Calculated properties

At the r²SCAN level, substitutional Sc on the Si site at the Si-core 30° Shockley partial in SiC (space group F-43m) (Burgers vector 1/6⟨112⟩, line along ⟨110⟩, glide plane (111), core structure: glide set, with its core atoms paired along the line, one defect per 12.3 Å of line) shows a shortest bond length of Sc at the dislocation core in the +1 charge state of 2.07 Å, a net atomic charge of Sc at the dislocation core from Löwdin population analysis, charge state +1 of 0.98 e, a core-centre distance of the minimum-energy site, charge +1 of 0.6 Å and an excess Voronoi cell volume in the defect-free core at its preferred segregation site (charge state +1) of 11.1 %.